Calculated properties

When PdIn (Pm-3m) (biaxially strained by +3% in the (111) plane) is calculated with HSE06 hybrid DFT (remark: doubtful), the average band velocity magnitude at E_F is 13.64 10⁵ m/s and the E_strain is 16.96 meV atom⁻¹. When Hf2Si5C4Ge3 (R3m) (at 1 GPa) is calculated with DFT (PBEsol), the density of states within about 0.4 eV of the Fermi energy is 0.317 states/eV per atom. When CaAuGa (Pnma) ([001], [100] shear strain component = +1.8%) is calculated with r2SCAN meta-GGA, the mean NN distance is 2.785 Å, the shortest Ca–neighbor distance in the first coordination shell is 3.064 Å and the longest Ca–neighbour distance in the first coordination sphere is 3.829 Å. We ran DFT (PBEsol) on ScInGaAlAs4 (Pm) (at 1 GPa) and found that its hole effective mass m_h* harmonically averaged over directions is 0.139 mₑ. When VAu2Ag6 (C2/m) is calculated with r2SCAN meta-GGA (remark: not the ground state), the formation energy is 0.0 eV per atom. When Hf2ZrPd4Ge2Si2 (Immm) is calculated with r2SCAN meta-GGA, the density of states within about 0.4 eV of the Fermi energy is 0.297 states/eV per atom, the G_Hill is 86.94 GPa, the E_Hill is 223.2 GPa, the ν (Hill average) is 0.284, the speed of sound (longitudinal, polycrystalline) is 5.382 km s⁻¹ and the transverse wave speed c_T in a polycrystalline solid is 2.958 km s⁻¹. When TaCoNi2Al4 (P4/mmm) is calculated with PBEsol+DMFT, the maximum dynamically screened moment of a d shell in the paramagnetic state is 0.467 μ_B, the maximum equal-time d-shell moment is 1.501 μ_B and the quasi-particle mass in units of the bare band mass is 1.449. We ran r2SCAN+D3(BJ) on Y5Se7 (C2/m) (fixed Y5S7 cell) and found that its calculated band gap E_g is 0.0 eV. We ran DFT (PBEsol) on CoNi4Al5 (P3m1) (biaxially strained by -1.2% in the (0001) plane) and found that its a-axis length is 2.679 Å, its c is 19.75 Å, its theoretical density is 5.796 g cm⁻³, its mean NN distance is 2.419 Å, its shortest Al–neighbor distance in the first coordination shell is 2.401 Å and its longest Al–neighbour distance in the first coordination sphere is 2.813 Å. We ran TM on Y3SiN (Cmcm) (remark: doubtful: it includes the strain energy of another functional's geometry) and found that its formation energy is -1.1 eV per atom. We ran optB88-vdW on L12 TiPd3 (Pm-3m) (+1.2% biaxial strain in the (111) plane) (remark: doubtful: the average over energy may be far from the value at the Fermi level itself, and can even change the other way) and found that its density of states within about 0.2 eV of the Fermi energy is 0.649 states/eV per atom and its average band velocity magnitude at E_F is 2.020 10⁵ m/s. We ran DFT-LDA on CsRbOsCl4Br2 (I-4m2) and found that its density of states within about 0.2 eV of the Fermi energy is 0.644 states/eV per atom, its electron spin polarization in an energy window around E_F is -95.60 % and its largest local spin magnetic moment μ_spin is 1.391 μ_B. When TiWS2Se2 (P-3m1) (biaxially strained by +1% in the (0001) plane) is calculated with rVV10, the density of states within about 0.4 eV of the Fermi energy is 0.320 states/eV per atom, the E_strain is 2.591 meV atom⁻¹ and the mean biaxial stress (tension positive) is 1.975 GPa. When SrMg2Ag (Cmcm) is calculated with LAK (remark: doubtful: the k-mesh, or the interpolation on it, may be too coarse), the density of states within about 0.2 eV of the Fermi energy is 0.480 states/eV per atom. When Ni8As2P (C2/m) (biaxially strained by +0.8% in the (001) plane) is calculated with r2SCAN meta-GGA, the a-axis length is 12.87 Å, the unit-cell parameter b is 3.784 Å, the c is 5.656 Å, the theoretical density is 8.586 g cm⁻³, the mean NN distance is 2.273 Å and the shortest P–neighbor distance in the first coordination shell is 2.231 Å. We ran DFT (PBEsol) on AgAuGa2S8 (P-1) and found that its density of states within about 0.4 eV of the Fermi energy is 0.355 states/eV per atom. We ran HSE06+D3 on La2GeCl2 (R-3m) (biaxially strained by +0.8% in the (0001) plane) and found that its calculated smallest direct gap is 1.012 eV, its hole effective mass m_h* harmonically averaged over directions is 0.734 mₑ, its E_strain is 1.071 meV atom⁻¹ and its mean biaxial stress (tension positive) is 0.730 GPa. We ran MACE-MPA-0 (machine-learned potential) on PbZrTi2O7 (P21/m) and found that its formation energy is -2.9 eV per atom. When Zr3ReAl3Si2 (P-62m) (uniaxial strain ∥ [0001]: +2%) is calculated with HSE06 hybrid DFT, the volume per atom is 17 Å^3/atom. We ran r2SCAN meta-GGA on Ni3P2 (P-4m2) (uniaxial strain ∥ [100]: +2%) and found that its volume per atom is 12 Å^3/atom. We ran r2SCAN meta-GGA on NiPd7B4 (Cm) (uniaxial strain ∥ [001]: -1.6%) and found that its a-axis length is 9.368 Å, its unit-cell parameter b is 6.301 Å, its c is 6.720 Å, its theoretical density is 9.521 g cm⁻³, its mean NN distance is 2.058 Å and its shortest Ni–neighbor distance in the first coordination shell is 1.982 Å. When MgSnSi2O7 (C2) is calculated with r2SCAN meta-GGA, the calculated band gap E_g is 4.4 eV. Experimentally, YPd (phase not stated) has a formation enthalpy of -0.984 eV/atom (298 K, high temperature calorimetry). When YPd (Cmcm) is calculated with DFT (PBEsol), the formation energy is -0.9 eV per atom. We ran rev-vdW-DF2 on Ga4TeSe3 (Cm) (uniaxial strain ∥ [010]: +2.4%) and found that its volume per atom is 27 Å^3/atom.